Calculated properties

crystal; symmetry; case; functional; remark; result
CsHgFCl2; P21/m; (010) surface, 4.5 Å film; sX-LDA; doubtful: the cells may differ in a second way, such as a distortion that only some of them made, so their differences needn't come from the stated change; theoretical lowest direct bandgap 4.736 eV
MnFe5Pd2; Pmmm; neutral Pd monovacancy (VPd), 32-atom supercell, referenced to the pure elements; GGA-PBEsol; -; defect formation energy 1.8 eV
TaRhNiCu; I-4m2; -; HSE; -; "DOS near EF (about ±0.2 eV) 0.370 states/eV per atom; ⟨vF⟩ 5.895 10⁵ m/s"
Fe2Co2Al7; C2/m; (010) surface, 7.4 Å film; r²SCAN; -; "DOS near EF (about ±0.2 eV) 0.474 states/eV per atom; spin polarization ratio near the Fermi energy -19.56 %; highest spin magnetic moment among all atomic sites 2.188 μB"
MgHg3S4; P-43m; -; GGA-PBEsol; -; volume 25 Å^3/atom
PbFAt; P4/nmm; 2D sheet, thickness of 2 layers; rSCAN; -; electron affinity χ 4.2 eV
rutile-type ruthenium dioxide; -; Sr atom occupying a Ru lattice site (SrRu), on 1 of 8 sublattice sites; r²SCAN; -; "a-axis lattice constant 4.616 Å; lattice parameter c 3.122 Å; average of the 6 shortest interatomic distances from the doping site 2.298 Å; ΔV_atom/V_atom 6.638 %"
In2AlAsSb2(100) slab; I-4m2; 8.8 Å slab; PBEsol+D3(BJ); -; theoretical band gap 0.8 eV
LaScNi2Ga2; P-3m1; (10-10) surface, 14.7 Å film; r2SCAN+rVV10; doubtful: the cells may differ in a second way, such as a distortion that only some of them made, so their differences needn't come from the stated change; DOS near EF (about ±0.2 eV) 0.689 states/eV per atom
Ga2PAs; -; (010) film, about 14 Å thick ({11-20} on the underlying hexagonal axes), with Sb for the outermost As; GGA-PBEsol; -; "avg. NN distance rNN 2.348 Å; out-of-plane distance between the outermost atoms 12.76 Å; dNN between a substituted site and the rest of the film 2.543 Å"
aluminum monoxycarbide (Al2CO); I-42d; -; SevenNet-l3i5+D3(BJ) (machine-learned potential); -; E_f -1.3 eV atom⁻¹
Hf3ZrGaSi; C2; -; GGA-PBEsol; -; "polycrystalline longitudinal elastic wave velocity vl 4.762 km s⁻¹; aggregate shear-wave velocity VS 2.763 km s⁻¹; Debye temperature from elastic constants 343.2 K"